{"formula": "BCu2GaSe4", "sg": "#82", "xc": "PET-MAD-S 1.6+D3(BJ) (machine-learned potential)", "mean atomic volume [Å³ per atom]": 19.0}
{"formula": "Al2B3As3P2", "sg": "Cm", "xc": "PET-MAD-S 1.6+D3(BJ) (machine-learned potential)", "mean atomic volume [Å³ per atom]": 15.8}